DFT results

At the optB88-vdW on rev-vdW-DF2 geometries level, an ordered monolayer of the phosphonic acid C7H9O3P (R-PO(OH)2 → RPO3H* + ½ H2, R = benzyl) on unmodified iridium (111) (packing density 5.24 molecules/nm², 2 per supercell) (remark: not checked against measurements; noisy by about 0.05 eV) shows a work function of the surface without the monolayer of 5.77 eV.
At the BEEF-vdW on rev-vdW-DF2 geometries level, an ordered monolayer of the phosphonic acid C4H11O3P (R-PO(OH)2 → RPO3H* + ½ H2, R = butyl) on unmodified titanium (0001) (packing density 3.37 molecules/nm², 1 per supercell) (remark: not checked against measurements; r2SCAN+rVV10's magnetism here may be an artefact) shows a work function of the surface without the monolayer of 4.53 eV.
At the rev-vdW-DF2 level, an ordered monolayer of the thiol C8H18S (R-SH → RS* + H*, R = octyl, H* on a surface anion) on clean RuO$_{2}$(110) (packing density 2.55 molecules/nm², 1 per supercell) (remark: not checked against measurements; r2SCAN+rVV10's magnetism here may be an artefact) shows a work function of the surface without the monolayer of 5.70 eV.
According to r²SCAN+rVV10 on rev-vdW-DF2 geometries, an ordered monolayer of the phosphonic acid C2H7O3P (R-PO(OH)2 → RPO3H* + ½ H2, R = ethyl) on unmodified platinum (111) (packing density 5 molecules/nm², 1 per supercell) (remark: not checked against measurements) has a work function of the surface without the monolayer of 5.84 eV.
At the optB88-vdW on rev-vdW-DF2 geometries level, an ordered monolayer of the phosphonic acid C4H11O3P (R-PO(OH)2 → RPO3* + H2, R = butyl) on unmodified gold (111) (packing density 4.58 molecules/nm², 1 per supercell) (remark: not checked against measurements; noisy by about 0.05 eV; without the herringbone reconstruction) shows a work function of the surface without the monolayer of 5.46 eV.
At the rev-vdW-DF2 level, an ordered monolayer of the phosphonic acid C18H39O3P (R-PO(OH)2 → RPO3H* + ½ H2, R = octadecyl) on unmodified copper (110) (packing density 3.72 molecules/nm², 1 per supercell) (remark: not checked against measurements) shows a work function of the surface without the monolayer of 4.73 eV.
At the optB88-vdW on rev-vdW-DF2 geometries level, an ordered monolayer of the alkyne C20H38 (R-C≡CH → RCC* + ½ H2, R = octadecyl) on clean TiN(100) (packing density 3.74 molecules/nm², 1 per supercell) (remark: not checked against measurements; noisy by about 0.05 eV) shows a work function of the surface without the monolayer of 3.21 eV.
At the optB88-vdW on rev-vdW-DF2 geometries level, an ordered monolayer of the carboxylic acid C12H24O2 (R-COOH → RCOO* + ½ H2, R = undecyl) on unmodified silver (111) (packing density 4.63 molecules/nm², 1 per supercell) (remark: not checked against measurements; noisy by about 0.05 eV) shows a work function of the surface without the monolayer of 4.80 eV.
At the optB88-vdW on rev-vdW-DF2 geometries level, an ordered monolayer of C6H6O (R-OH → RO* + ½ H2, R = phenyl) on bare Rh(111) (3.22 molecules per nm², 1 per cell) (remark: not checked against measurements; noisy by about 0.05 eV) shows a work function of the surface without the monolayer of 5.47 eV.
At the BEEF-vdW on rev-vdW-DF2 geometries level, an ordered monolayer of the phosphonic acid C8H19O3P (R-PO(OH)2 → RPO3H* + ½ H2, R = octyl) on bare Al(111) (4.15 molecules per nm², 2 per cell) (remark: not checked against measurements) shows a work function of the surface without the monolayer of 4.27 eV.
At the optB88-vdW on rev-vdW-DF2 geometries level, an ordered monolayer of the amine C12H27N (R-NH2 → RNH2*, R = dodecyl) on unmodified palladium (111) (packing density 4.36 molecules/nm², 2 per supercell) (remark: not checked against measurements; r2SCAN+rVV10's magnetism here may be an artefact; noisy by about 0.05 eV) shows a work function of the surface without the monolayer of 5.58 eV.
At the r²SCAN+rVV10 on rev-vdW-DF2 geometries level, an ordered monolayer of the thiol C10H5F17S (R-SH → RS* + ½ H2, R = 1H,1H,2H,2H-perfluorodecyl) on bare θ-TaN(0001), ending in Ta (3.36 molecules per nm², 1 per cell) (remark: not checked against measurements) shows a work function of the surface without the monolayer of 5.25 eV.
At the optB88-vdW on rev-vdW-DF2 geometries level, an ordered monolayer of the thiol C18H38S (R-SH → RS* + ½ H2, R = octadecyl) on bare WC(0001), ending in W (packing density 5.47 molecules/nm², 2 per supercell) (remark: not checked against measurements; noisy by about 0.05 eV) shows a work function of the surface without the monolayer of 5.08 eV.
According to r²SCAN+rVV10 on rev-vdW-DF2 geometries, an ordered monolayer of the phosphonic acid C12H11O3P (R-PO(OH)2 → RPO3H* + ½ H2, R = biphenyl-4-yl) on unmodified tantalum (110) (packing density 5.21 molecules/nm², 2 per supercell) (remark: not checked against measurements) has a work function of the surface without the monolayer of 5.02 eV.